Simulation summary

As$_4$Ca$_3$Si$_2$ (P2$_1$/c, monoclinic) was studied in diffusion Monte Carlo on cohesion (with LDA's fixed nodes), where its DMC cohesive energy equals 3.89 eV atom⁻¹. As$_2$BaO$_8$Sr$_2$ (R-3m, rhombohedral) was studied in diffusion Monte Carlo on cohesion (with LDA's fixed nodes), where its DMC cohesive energy equals 5.13 eV atom⁻¹. Within diffusion Monte Carlo on cohesion (with LDA's fixed nodes), Ba$_4$OCl$_6$ (barium oxychloride) (P6$_3$mc, hexagonal) is found to have a DMC cohesive energy of 4.64 eV atom⁻¹. Cl$_3$RbSr (R-3, rhombohedral) was studied in diffusion Monte Carlo on cohesion (with LDA's fixed nodes), where its DMC cohesive energy equals 3.89 eV atom⁻¹.